DFT results

wurtzite GaN with 25% Sc on the cation sublattice, (0001) film at +1% biaxial strain, one quasi-random Ga36Sc12N48 cell, lowest unconstrained path found for polarization reversal in 48 formula units / LDA (remark: not checked against measurements) / energy barrier for polarization reversal: 90.1 meV per formula unit
Al,Ge-codoped polar orthorhombic (Pca2_1) HfO2 with Al on 12.5% and Ge on 6.25% of the cation sites and compensating vacancies on 3.12% of the O sites, stress-free, one quasi-random Hf26Al4Ge2O62 cell, lowest unconstrained path found for polarization reversal in 32 formula units / GGA-PBEsol (remark: not checked against measurements; the polar phase is strongly distorted) / energy barrier for polarization reversal: 24.0 meV per formula unit
Ca,Mo-codoped polar orthorhombic HfO2 (Pca2₁) with 6.25% Ca and 6.25% Mo on the cation sites, stress-free, one quasi-random Hf28Ca2Mo2O64 cell, uniform polarization reversal through the tetragonal structure / r²SCAN (remark: not checked against measurements) / energy barrier for polarization reversal: 35.5 meV per formula unit / ΔE between final and initial polarization states, E_final − E_initial, with dopants kept on their original sites: -8.7 meV per formula unit / switched charge density along c divided by two (Ps): 50.6 μC cm⁻²
scandium-doped ZrO2 in the polar Pca2_1 phase, Sc on 6.25% of cation sites with compensating V_O on 1.56% of O sites, (111) film at 0% biaxial strain, one quasi-random Zr30Sc2O63 cell, lowest unconstrained path found for polarization reversal in 32 formula units / r2SCAN+rVV10 (remark: not checked against measurements; its saddle is one of uniform reversal) / energy barrier for polarization reversal: 28.2 meV per formula unit
wurtzite AlN with 25% Sc on the cation sublattice, (0001) film at +1% biaxial strain, one quasi-random Al36Sc12N48 cell, uniform polarization reversal through the layered hexagonal structure / GGA-PBEsol (remark: not checked against measurements) / energy barrier for polarization reversal: 175.9 meV per formula unit / ΔE between final and initial polarization states, E_final − E_initial, with dopants kept on their original sites: 3.3 meV per formula unit
wurtzite Al0.67Sc0.33N with 8.33% La on the cation sublattice, (0001) film at -2% biaxial strain, one quasi-random Al28Sc16La4N48 cell, lowest unconstrained path found for polarization reversal in 48 formula units / LDA (remark: not checked against measurements) / energy barrier for polarization reversal: 61.9 meV per formula unit
wurtzite Al0.67Sc0.33N with 16.7% B on the cation sublattice, (0001) film at 0% biaxial strain, one quasi-random Al24Sc16B8N48 cell, uniform polarization reversal through the layered hexagonal structure / GGA-PBEsol (remark: not checked against measurements) / energy barrier for polarization reversal: 200.9 meV per formula unit / ΔE between final and initial polarization states, E_final − E_initial, with dopants kept on their original sites: 32.8 meV per formula unit
wurtzite Zn0.67Mg0.33O with 16.7% Be on the cation sublattice, stress-free, one quasi-random Zn24Mg16Be8O48 cell, lowest unconstrained path found for polarization reversal in 48 formula units / LDA (remark: not checked against measurements) / energy barrier for polarization reversal: 47.3 meV per formula unit